Calculations on a free-standing 0.46 nm diameter [100] nanowire of Al3Ti (I4/mmm) (D022 structure, 4 atoms per repeat, as Al3Ti, 300 K, current along the wire) with PBEsol on rescaled r2SCAN geometries (remark: not checked against measurements; functionals differ widely on its moments; very sensitive to the Fermi level) yield a share of the ballistic conductance in the majority spin channel of 52 %.